First-principles data

formula	space group	system	functional	remark	result
amorphous SiO2 with 4.1 OH per nm²	-	N atom (in C4H12N2Zr; bonded to 2 C and Zr; one of 2 alike) of the adsorbed product of the step O-H* + O-Zr(NMe2)3* → (O)2Zr(NMe2)2* + HNMe2 (earlier: Zr(NMe2)4 binds at O-H and loses NMe2 as HNMe2), coverage 0.69 per nm²	PBEsol ΔSCF on r2SCAN+rVV10 geometries	not checked against measurements; one small patch, and a learned potential made the glass; the surface is metastable, as it has a lower form; the product may have lower forms	N 1s binding energy shift with respect to N bound to 2 C and one Zr in gas-phase TDMAZr 0.58 eV
unpassivated germanium (100) in the p(2×2) tilted-dimer structure	-	In atom (in C2H6In; bonded to 2 C, and to Ge of the surface) of reacted InMe3 (split into C2H6In (on Ge) and CH3 (on Ge)), adsorption density 0.78 nm⁻²	r2SCAN on r2SCAN+rVV10 geometries	other products may be lower	net Bader charge of the indium atom in the ground state 0.97 e; atoms-in-molecules (AIM) charge on In with the core vacancy present and its charge counted 1.12 e; core-hole-induced increase in the adsorbate's Bader electron count (overestimates CT) 0.57
SiO$_{2}$ on pseudomorphic Si$_{0.75}$Ge$_{0.25}$(001) with the in-plane lattice constant of Si	-	Si dangling bond (backed by two Si and one Ge, a centre of the Pb family) near the interface, 0.9 Å into the Si0.75Ge0.25 from interface 1, total charge 0, reaction: Si-H → H in one of that atom's back bonds	RPBE + transition-state theory with a kT/h prefactor	one path at one site in one model; the same calculation in HSE06 missed its lab check	common logarithm of the forward rate coefficient in s⁻¹, with zero-point correction, at 125 °C -7.5; common logarithm of the forward rate coefficient in s⁻¹, with zero-point correction, at 400 °C 1.1
HO$_{2}$⁻-mediated Ge–Ge bond oxidation of the Ge model cluster Ge(GeH$_{3}$)$_{2}$F–GeH$_{3}$ in water	-	stepwise oxidative pathway, 1 M etchant, 3 added explicit waters	LC-ωPBE-D3(BJ)/SMD//B3LYP-D4	this method missed its lab check; the change with temperature is unreliable; ωB97M-V's barriers for Ge and SiGe are far above those from measured etch rates	log₁₀(k$_{TST}$/s⁻¹) per bond (80 °C, [etchant] = 1 M) -4.0
monoclinic HfO$_{2}$	No. 14	H–N defect pair (H$_{\mathrm{i}}$–N$_{\mathrm{O}}$), 3-fold Hf-coordinated O site, mean distance 2.08 Å, total magnetic moment 0 μB for q = +2 and 1 μB for q = +1	HSE	a lower electronic state was found; one charge is never the lowest (negative U); the carrier changes its orbital on the way; one vibration describes it poorly; the host also self-traps holes; such barriers missed their lab check, and real ones can be far lower	classical hole capture barrier at charge +1 from the configuration coordinate diagram 0.24 eV; ΔE$_{b}$ for h⁺ capture (Marcus), initial charge state +1 0.12 eV
layered hexagonal (held flat) ZnO with Mg on 66.7% of the cation sites	-	clamped to the wurtzite phase's (0001) plane at +2% biaxial strain, one quasi-random Mg32Zn16O48 cell	GGA-PBEsol	the same calculation in HSE06 missed its lab check	computed bandgap (counting any defect levels) 2.26 eV
Sb/GaN(10-10) (single adatom, bare surface)	-	prior to any reaction with the substrate	GGA-PBEsol	the same calculation in r2SCAN+rVV10 missed its lab check	atomic binding energy to the surface, referenced to the atom in vacuum (positive if bound) 2.42 eV
AlAs (aluminum arsenide)	No. 216	shear plane (111), shear direction [11-2], remaining stresses zero	r²SCAN	not checked against measurements; another distortion may set in much earlier	engineering shear strain at peak shear stress 42 %
amorphous Ga$_{2}$O$_{3}$ (a-Ga$_{2}$O$_{3}$)	-	O atom (bonded to 4 Ga at 1.90 to 2.10 Å), undefected host, quenched structure no. 1	r²SCAN	such values missed their lab check; a learned potential made the glass	nuclear quadrupole coupling constant C_Q of ¹⁷O -4.39 MHz; η$_{Q}$ 0.43
Zn single atom on suspended monolayer h-BN with a single V_B defect	-	where the atom settles on the sheet	r2SCAN+rVV10	-	Bader effective charge of Zn, positive for electron loss 1.18 e; Hirshfeld-partitioned spin magnetization on Zn 0.11 μB; net spin magnetization 1 μB; shortest Zn–N interatomic distance 1.82 angstrom
the gas-phase dissociation NSi2H6⁻ → SiH3N⁻ + SiH3	-	parent molecule: disilylaminyl radical	ωB97M-V//ωB97X-D3(BJ)	not checked against measurements	dissociation energy (T = 0 K) 5.44 eV
amorphous Al2O3 with 7.2 OH per nm²	-	reaction O-H* + MoO2Cl2 → O-MoO2Cl* + HCl at a full inhibitor layer of butylamine (bound by BuNH2 + OH* → C4H10N* + H2O; 3.6 per nm²), 1.11 nm² cell	optB88-vdW//r2SCAN+rVV10	not checked against measurements; an unconfirmed saddle; one patch of a glass that a learned potential made; the slab has a lower form	transition-state energy relative to the separated reactants -0.29 eV; activation energy from the adsorbed state 0.69 eV
post-reaction complex of the abstraction TiBr$_{4}$ + H → TiBr$_{3}$ + HBr in the gas phase	-	S = 1/2	ωB97M-V//ωB97X-D3(BJ)	not checked against measurements	relative enthalpy ΔH at 298 K (isolated reactants taken as zero) -124.3 kJ/mol
molybdenite (MoS$_{2}$)	No. 194	H–C defect pair (H$_{\mathrm{i}}$–C$_{\mathrm{S}}$), 2H polytype, at the measured lattice, charge -1, atom: C with 1 H at 1.09 Å and 3 Mo at 2.11 Å, part of the defect	PBEsol ΔSCF on r2SCAN geometries	such values missed their lab check	C 1s core-level binding energy shift relative to substitutional C on the S site in charge state -2 0.84 eV
the reaction 1/2 Co2(CO)8(g) → Co(s) + 4 CO(g)	-	-	ωB97M(2) with measured sublimation enthalpies	the same calculation in ωB97M-V missed its lab check	reaction enthalpy at 298 K 4.22 eV
gas-phase reaction GaBr3(NH3) → GaBr3 + NH3	-	-	a collision-limit estimate on PBE0-D3(BJ)	not checked against measurements	upper bound on log10(k∞/s⁻¹) at 200 °C 4.0; upper bound on log10(k∞/s⁻¹) at 300 °C 6.3; upper bound on log10(k∞/s⁻¹) at 400 °C 7.9
Ga-N scission intermediate (GaN model cluster: Ga(OH)$_{2}$(H$_{2}$O)-NH$_{2}$, etchant: H$_{3}$PO$_{4}$, solvent: water)	-	3 further explicit waters, etchant at 1 mol/L, a path on which the metal first binds the new group; at this point: with the bond whole and a new group other than water on the metal	ωB97M-V/SMD//B3LYP-D4	-	Ga-N Wiberg bond order (bond to the leaving group) 0.49; q$_{IAO}$(central Ga) 1.39 e; leaving-nitrogen IAO charge -0.79 e
amorphous MoO$_{3}$ with 4.1 × 10¹⁴ OH/cm² (model of Mo native oxide)	-	reaction O-H* + Hf(NMe2)4 → O-Hf(NMe2)3* + HNMe2 (Hf(NMe2)4 = tetrakis(dimethylamido)hafnium) at a full inhibitor layer of ethanol (bound by EtOH + OH* → C2H5O* + H2O; 3.4 per nm²), 1.46 nm² surface unit cell	HSE06-D3(BJ)//r2SCAN+rVV10	not checked against measurements; its electronic state is in doubt; may be too low, as electrons probably enter the slab's coarsely sampled conduction band; one patch of a glass that a learned potential made	overall reaction energy, separated reactants to separated products -1.69 eV
amorphous oxide of Ga and Zn in the atomic ratio 1:2	-	O atom (of a hydroxyl; neighbours Zn at 1.89 Å (which has 4 O), Zn at 2.13 Å (6 O); H at 0.967 Å; 0.97 Å from the defect) at interstitial H (charge -1; as a hydroxyl; nearest metals Ga at 2.3 Å, Zn at 2.3 Å, Zn at 2.4 Å, Zn at 2.6 Å and Zn at 2.7 Å)	LAK on r2SCAN geometries	such values missed their lab check; a learned potential made the glass; metals trap two of the electrons, and in HSE06 such forms are almost never as stable as charge +1; includes a lasting rearrangement of the glass	nuclear quadrupole coupling constant C_Q of ¹⁷O -6.29 MHz; η$_{Q}$ 0.67
in-layer Ni interstitial defect in free-standing ML 2H-MoTe$_{2}$	-	-	r2SCAN+rVV10	-	ground-state charge for electron chemical potential at midgap 0.00 e
bare CoSi2(111), ending in a Si-Co-Si trilayer	-	surface Co atom (bonded to 7 Si, and to C of the adsorbate; 0.7 Å below the adsorbate-free surface's top heavy atom) beside intact adsorbed CO2, coverage 0.91 per nm²	RPBE ΔSCF on r2SCAN+rVV10 geometries	its lab check passed, but had no case like this; its calibration, in a metal, may not carry over	Co 2p3/2 binding energy (referenced to the Fermi level, calibrated to one measured line) 778.93 eV
model native oxide of Cu: Cu$_{2}$O(100), bridging OH coverage 5.6 per nm²	-	reaction O-H* + Ti(NMe2)4 → O-Ti(NMe2)3* + HNMe2 (Ti(NMe2)4 = tetrakis(dimethylamido)titanium), 1.43 nm² surface unit cell	r2SCAN+rVV10	-	product-state length of the newly formed Ti–O bond 1.83 angstrom
zinc-blende GaP	-	O substitutional on P (O$_{\mathrm{P}}$), charge 0, spin 1/2, about C3v symmetry, nucleus: P with 4 Ga at 2.36 to 2.38 Å, 8.03 Å from the atom with the most spin, mean of 6 alike	HSE	the isotropic part lacks core polarization	³¹P A-tensor principal component of least magnitude 6.49 MHz; ³¹P A-tensor principal component of second-largest magnitude 6.56 MHz; ³¹P HFC A$_{zz}$ (principal value of largest magnitude) 8.66 MHz
cubic BAs	-	Sn substitutional on B (Sn$_{\mathrm{B}}$), defects of charge +1, ignoring scattering from mobile carriers	r2SCAN + T-matrix and Boltzmann transport	this method missed its lab check on dopants that give free carriers	critical defect concentration for a 10% drop in κ$_{L}$ at 300 K 4.8e+17 cm^-3; critical defect concentration for a 50% drop in κ$_{L}$ at 300 K 5.2e+18 cm^-3
a-InGaZnO$_{4}$ model prepared by cooling at 270 K/ps	-	O atom (bonded to 3 In and 1 Zn; 2.98 Å from the defect) at interstitial H (charge +1; as a hydroxyl; nearest metals Zn at 2.6 Å, Zn at 2.6 Å, Zn at 2.7 Å, In at 2.9 Å and Ga at 3.1 Å)	r²SCAN	such values missed their lab check; a learned potential made the glass	nuclear quadrupole coupling constant C_Q of ¹⁷O -2.90 MHz; η$_{Q}$ 0.79
Σ29 (520)[001] symmetric tilt grain boundary in fcc Rh	-	-	r2SCAN + Landauer transport	this method missed its lab check; may not be converged	Sharvin-corrected specific resistance 0.474 fΩ m²; mean electron reflection probability 52.8 %; ballistic Landauer conductance per unit area 1.114 ×10¹⁵ S/m²
F_O in amorphous In-Ga-Zn-O (In:Ga:Zn = 2:1:1)	-	site mean	DD-PBE0	a learned potential made the glass; not checked against measurements; some sites trap no further electrons; some of its traps are shallow in r2SCAN, and may ionise in a larger cell	trap depth E$_{c}$ − E$_{t}$ (+/-) -0.49 eV
gas-phase reaction SiMe3(NEtMe) → SiMe2(NEtMe) + Me	-	-	a collision-limit estimate on ωB97M(2)//PBE0-D3(BJ)	not checked against measurements	upper bound on log10(k∞/s⁻¹) at 200 °C -23.7; upper bound on log10(k∞/s⁻¹) at 300 °C -16.3; upper bound on log10(k∞/s⁻¹) at 400 °C -11.2
polar orthorhombic (Pca21) HfO2 with Sr on 3.12% of the cation sites and compensating vacancies on 1.56% of the O sites	-	(111) film at -1% biaxial strain, one quasi-random Hf31SrO63 cell	r2SCAN+rVV10	-	V/N$_{cation}$ 32.97 Å³; mean polar displacement of the anions from their fluorite sites 0.289 angstrom; mean biaxial stress (tension positive) -4.0 GPa
amorphous Si$_{36}$N$_{22}$C$_{28}$H$_{54}$ (SiCN:H, [H] = 39 at.%)	-	reaction Si-N + H2S → Si-SH + H-N of one molecule with one Si-N bond, Si–N scission at a site chosen as representative, 1.81 Å bond, target Si bound to 1 H, 1 N and 2 C, leaving-group N shared by 3 Si with its other bonds at 109° and 123° to the cleaved one	PBE0-D3(BJ) on r2SCAN+rVV10 geometries	the glass is a bond-switching model	computed zone-centre energy gap of the cell prior to the molecule's arrival 5.49 eV; computed reactant-state energy gap of the cell at the Gamma point (molecule alongside) 5.47 eV; computed transition-state band gap at Γ 5.53 eV; computed Γ-point band gap of the product supercell 5.60 eV
hydrogen-covered silicon (001)-2×1 surface with its in-plane lattice parameter changed by −3.0%	-	reaction H* + H* → H2(g) (recombinative desorption) with one atom from each of two neighbouring top atoms that aren't dimerised (SiH-H and SiH-H), surface cell area 2.22 nm²	r2SCAN+rVV10	this method missed its lab check on barriers; a lower path may exist	E$_{a}$ 2.67 eV; reverse barrier from the adsorbed products 2.57 eV
Ag self-diffusion along the Σ11 (113)[1-10] symmetric tilt grain boundary in fcc Ag	-	-	RPBE	the same calculation in r2SCAN missed its lab check	E$_{m}$ of the Ag vacancy along [1-10] 0.17 eV; E$_{m}$ of the Ag vacancy along [33-2] 0.50 eV; E$_{m}$^SIA along [1-10] for Ag 0.30 eV